Computed values

[PBEsol] strontium aluminum niobate (space group P4/mmm) (remark: doubtful): hole conductivity effective mass (directional harmonic mean) = 1.351 mₑ
[PW91] zirconium monosilicide (space group Fm3̄m), in the unit cell of ZrAs (remark: without LO-TO splitting): highest phonon wavenumber at q = 0 (without LO–TO splitting) = 320 cm⁻¹
[SevenNet-0 (machine-learned potential)] KBaZrNbO₆ (space group F4̄3m), under biaxial strain of +0.8% in the (001) plane: energy relative to the unstrained structure = 1.981 meV/atom, mean in-plane stress (negative in compression) = 2.707 GPa
[r2SCAN] ZrTaVSi₆ (space group P2), uniaxial [010] strain of +1.5%, laterally clamped: computed band-gap energy = 0.00 eV
[PET-OMAD-S (machine-learned potential)] Na₄AgAlSn₂ (space group C2/m), uniaxial [001] strain of +2%, laterally clamped: energy relative to the unstrained structure = 1.426 meV/atom, uniaxial tensile stress (negative in compression) = 0.836 GPa
[PBE] NaOsCa₂O₆ (space group Fm3̄m): formation energy per atom = -1.79 eV/atom
[LAK] Ti5Pt3Si8 (space group Pm): density of states N(E) averaged over approximately E_F ± 0.4 eV = 0.465 states/eV per atom
[PBEsol] YLi₃ (space group Fm3̄m): softest optical mode frequency at q = 0 (negative if unstable) = 222.3 cm⁻¹